First-principles data

Compound, Space group, Theory, Theoretical E_gap [eV]
hexagonal RbAgSe, P63/mmc, evGW@r2SCAN, 1.03